{"compound": "cubic cadmium peroxide", "space_group": "Pa-3", "method": "DFT-PBEsol", "remark": "without LO-TO splitting", "maximum zone-center phonon frequency (no LO-TO splitting) [1/cm]": 862}
{"compound": "paramontroseite VO2", "space_group": "Pnma", "system": "-2.4% biaxial strain in the (010) plane", "method": "SevenNet-0 (machine-learned potential)", "remark": "doubtful: it relaxed to a cell whose proportions differ from the given one's by over 8%", "strain energy [meV/atom]": 6.564, "mean in-plane stress σ_∥ (positive = tensile) [GPa]": -4.016}